Computed values

crystal & symmetry & system & theory & calculated lowest direct band-gap energy E$_{dir}$ [eV] \\
\hline
As$_2$BiGa$_2$In (11$\bar{2}$0) & P3m1 & film thickness 8.6 Å & PBE & 0.553 \\